Compound  Symmetry  System  Functional  Remark  Surface energy [J m⁻²]
monoclinic Mg3V7Si5O20(001) slab  C2/m, #12  -  r²SCAN+U  may be polar  1.89
CaY2S4  Cmmm  (111) surface  r²SCAN+rVV10  -  0.63
monoclinic LiMgNi2Ti8N12(100) slab  C2/m, #12  -  DFT-r2SCAN  -  1.13
triclinic Sr2FeRuO6(01-1) slab  P1, #1  -  DFT-r2SCAN  may be polar  1.41
carbon dioxide-I(302) slab  -  -  r²SCAN+rVV10  -  0.15
triclinic KC12(PF6)  P-1, #2  (001)-oriented surface, alt. termination  r²SCAN+rVV10  -  0.10
monoclinic LiNd2RuO6(10-2) slab  P21/c, #14  -  DFT-r2SCAN  -  1.15
tetragonal Li4Ca7LaNi4N8(101) slab  P-4, #81  -  DFT-r2SCAN  perhaps lowered by a distortion  0.99